DFT results

crystal; space group; functional; shortest bond length from S to its first coordination sphere [angstrom]; longest center-to-vertex distance in the S coordination polyhedron [angstrom]
NiPS₃ (nickel phosphorus trisulfide); No. 12; rev-vdW-DF2; 2.050; 2.054
Al₂S₃ (aluminum sulfide); No. 9; PBEsol; 2.182; 2.313